Within the RPA on formation and cohesion (on r2SCAN's orbitals), Al4Mn3Si2 (C2, no. 5) is found to have a cohesive energy E_coh from ACFDT-RPA of 3.44 eV/atom.